Simulation summary

HISS gives Zn₂Pt₂Ba (I4/mmm) (+2.25% shear, axes [100] and [001]) a theoretical band gap of 0.00 eV.